DFT results

r2SCAN+rVV10 gives AlIn3P2Sb2 (Pmm2, No. 25) (remark: doubtful: it includes the strain energy of another functional's geometry) a mixing energy relative to In3AlP4 and In3AlSb4 in the Pmm2 structure of 56.16 meV per atom.